{"compound": "a-HfO2 (6.7 OH/nm²)", "system": "reaction O-H* + HfCp(OMe)3 → O-Hf(C5H5)(OMe)2* + MeOH (HfCp(OMe)3 = (cyclopentadienyl)trimethoxohafnium) at a full inhibitor layer of butanethiol (bound by BuSH + OH* → C4H9S* + H2O; 3.3 per nm²), less one molecule per cell,, surface cell area 1.19 nm², p = 10 Pa", "method": "transition-state theory on r2SCAN+rVV10", "remark": "not checked against measurements; one patch of a glass that a learned potential made; with estimated vibrations", "log10 of the first-order rate constant for desorption of the gaseous product in s⁻¹ at 250 °C": 12.3, "log10 of the reaction probability at 250 °C": -1.1}